Within DD-r2SCAN, a C_{N}-Zr_{Al} pair in 2H-AlN (most stable geometry for each charge state) (remark: not checked against measurements) is found to have a lowest principal value of the force dipole tensor at defect charge q = -1, Fermi level at the top of the valence band (positive when it dilates the crystal) of 4.4 eV, an elastic dipole P_mid (intermediate eigenvalue, positive for outward expansion of the crystal), charge -1, E_F = VBM of 24.9 eV and a P_max(q = -1, E_F = E_VBM), largest eigenvalue of the elastic dipole tensor (positive = expansion) of 28.8 eV.

Within RPBE//rev-vdW-DF2, N₂H₄* → NH₂NH* + H* on Rh(111) precovered with 11.9 F/nm² (1.01 nm² surface supercell) (remark: not checked against measurements) is found to have a surface reaction energy ΔE, each adsorbate in its own cell of 1.09 eV.

bond scission in SiBr₃CH₃* to give SiBr₃* and CH₃* on ZrSi₂(021) with Si termination (axis convention c < a < b) was studied in optB88-vdW//rev-vdW-DF2 (remark: not checked against measurements), where its surface reaction energy ΔE, each adsorbate in its own cell equals -1.10 eV.

Within RPBE//rev-vdW-DF2, the reaction Al(EtCp)I* → Al(EtCp)* + I* on Al-terminated NiAl(100) (remark: this method puts whole depositions too far uphill; an adsorbate's ring lies on the surface, and has nearly left its metal) is found to have a surface reaction energy ΔE, each adsorbate in its own cell of -0.38 eV.

Within r2SCAN, a Zn_{Ga}-Zr_{Ga} pair in beta-Ga₂O₃ (0 charge state, on the gallium site with 6 oxygen neighbors between 1.94 and 2.07 Å) (remark: such values missed their lab check) is found to have an initial-state chemical shift of the oxygen 1s binding energy for one atom 1.3 Å from the centre of the defect, referenced to the perfect lattice of 0.06 eV, an initial-state chemical shift of the oxygen 1s binding energy for one atom 1.6 Å from the centre of the defect, referenced to the perfect lattice of -0.20 eV, an initial-state chemical shift of the oxygen 1s binding energy for one atom 2.4 Å from the centre of the defect, referenced to the perfect lattice of -0.36 eV, an initial-state chemical shift of the oxygen 1s binding energy for one atom 2.5 Å from the centre of the defect, referenced to the perfect lattice of -0.30 eV, an initial-state chemical shift of the oxygen 1s binding energy for one atom 2.6 Å from the centre of the defect, referenced to the perfect lattice of 0.28 eV and an initial-state chemical shift of the oxygen 1s binding energy for one atom 2.7 Å from the centre of the defect, referenced to the perfect lattice of -0.02 eV.

Within HSE06, a Cl substitutional on C next to a vanadium substitutional on Si in 4H-SiC (4H polytype, charge -1, spin 3/2, on the hexagonal site of C and the hexagonal site of Si, about Cs symmetry, nucleus: Si with 4 C at 1.85 to 1.90 Å, 2.78 Å from the atom with the most spin, mean of 2 alike) (remark: the isotropic part lacks core polarization) is found to have a ²⁹Si isotropic hyperfine coupling constant of -7.48 MHz and an anisotropic part b of the silicon-29 hyperfine interaction (where A∥ = a + 2b) of 0.74 MHz.

A Cl atom (bonded to S; accepting an H bond from O; one of 2 alike) of intact adsorbed SOCl2 on amorphous HfO2 with 6.7 OH per nm² (coverage 0.84 per nm²) was studied in PBEsol ΔSCF on r2SCAN+rVV10 geometries (remark: its lab check passed, but had no case like this; one small patch, and a learned potential made the glass; at best metastable, as a reacted form is lower; less sure, as electrons probably drifted into a level that the hole pulls down), where its E_B(Cl 2p3/2) (adsorbate-free surface E_vac = 0, calibrated to one experimental line) equals 204.38 eV.

The 11 O atoms (those within 4 Å of the defect) at an O vacancy (charge 0; the missing O was bonded to 1 In, 1 Ga and 1 Zn; nearest metals Zn at 1.5 Å, Ga at 1.7 Å, In at 2.5 Å, In at 3.1 Å and Ga at 3.4 Å) in amorphous indium gallium zinc oxide with an atomic ratio of In:Ga:Zn = 3:2:1 was studied in r2SCAN (remark: not checked against measurements; a learned potential made the glass), where its mean O 1s binding energy shift in the initial-state approximation, relative to the same atoms without the defect equals -0.02 eV.

The point defect Re_{Ca} in CaF₂ (Fm-3m, No. 225) (under the most favourable growth conditions for the dopant, Δμ_Re = 0 eV and Δμ_Ca = -6.83 eV relative to the elemental phases) was studied in r2SCAN with HSE06 band edges (remark: not checked against measurements), where its defect formation energy at the valence band maximum (q = +2) equals -6.43 eV, its defect formation energy at the valence band maximum (q = +1) equals -2.01 eV, its defect formation energy at the valence band maximum (q = 0) equals 4.77 eV, its defect formation energy at the valence band maximum (q = -1) equals 11.97 eV, its defect formation energy at the valence band maximum (q = -2) equals 19.50 eV and its defect formation energy at mid-gap equals 2.71 eV.

The reaction La-O + H2 → La-H + H-O of one molecule with one La-O bond in amorphous La2Si2O7 (at one 2.53 Å bond picked as typical, with the attacked La bonded to 8 O, and the leaving O to 4 La at angles of 93°, 103° and 111° to the bond) was studied in r2SCAN+rVV10 (remark: this method missed its lab check on reaction energies; a learned potential made the glass; other bonds change too; the search is unsure in glasses with a metal; counted from a lower form of the glass), where its energy of the product minus that of the free molecule plus the empty glass equals 1.79 eV.

Within r2SCAN, B on Mg's site next to a vacancy of O in MgO (Fm-3m) (charge +1, Cs symmetry, local vibrational mode: the 2nd highest of 2) is found to have a proportion of the vibrational mode's kinetic energy localised on the boron of the defect of 0.55, a mode kinetic energy fraction on O at 1.43 Å from the defect B atom (higher value of 2 such neighbors) of 0.20, a KE(O)/KE(mode) for O at 1.43 Å from defect B (lower ratio of 2 such atoms) of 0.20 and an angular deviation from ⟨111⟩ of the motion of the boron atom in the defect of 11 degrees.

Within rev-vdW-DF2, the reaction PtO(Cp)* → Pt(Cp)* + O* on Pt(111) (remark: this method missed its lab check; an adsorbate's ring lies on the surface, and has nearly left its metal) is found to have an energy barrier for the surface reaction from the adsorbed initial state of 0.38 eV.

Within r2SCAN+rVV10, I-covered W(110) at a coverage of 1.2 I atoms/nm², starting from the clean surface (surface unit cell of 0.85 nm²) (remark: from a provisional projection) is found to have a mean ICOHP per I–W bond, added I with 3 W neighbours of -1.98 eV and an average I–W ICOBI of added I atoms coordinated to 3 W of 0.35.

the step MoCl₄* + SiH₃* → MoCl₃* + SiH₃Cl* on the Mo/Si-terminated (110) facet of tetragonal MoSi₂ was studied in harmonic transition-state theory on r2SCAN+rVV10//rev-vdW-DF2 (remark: the same calculation in rev-vdW-DF2 missed its lab check on barriers), where its log10 k_fwd (s⁻¹ per site, unit coverages) at 200 °C equals 4.7, its log10 k_fwd (s⁻¹ per site, unit coverages) at 300 °C equals 6.2, its log10 k_fwd (s⁻¹ per site, unit coverages) at 400 °C equals 7.3 and its base-10 logarithm of the per-site reverse rate constant in s⁻¹ at 300 °C and unit coverages equals 9.2.

Within HSE06, migration of the Fe interstitial in wurtzite GaN (P6₃mc, No. 186) (path: the lowest for long-range travel within one plane, charge +1) (remark: a rival form or path lies close; the supercell may bias an open shell's anisotropy; a loosely converged saddle; not checked against measurements) is found to have a lowest eigenvalue of the saddle-point elastic dipole tensor relative to the orientation-averaged ground state (positive for lattice expansion) of -3.0 eV, a second-largest eigenvalue of the migration dipole tensor P_sad − ⟨P_gs⟩, ground state averaged over its orientations, positive sign for dilation of 2.4 eV and a largest principal value of the saddle-point elastic dipole tensor relative to the orientationally averaged ground-state dipole tensor (positive for lattice expansion) of 8.6 eV.

Within DD-PBE0 on HSE06 geometries, the point defect Tc_{Ti} in tetragonal SrTiO₃ (I4/mcm, No. 140) (charge 0, spin 3/2, about C1 symmetry, nucleus: O with 2 Ti at 1.90 to 2.01 Å and 2 Sr at 2.67 to 2.70 Å, 4.3 Å from the atom with the most spin, mean of 4 alike) (remark: some of the distortion may be the host's own) is found to have a ¹⁷O A_iso of -0.17 MHz, an axial component of the ¹⁷O hyperfine tensor, (A∥ − A_iso)/2 of -0.35 MHz, an eQV_zz/h at the ¹⁷O nucleus of -0.96 MHz and a net unpaired spin inside the atomic Voronoi polyhedron of 0.005 electrons.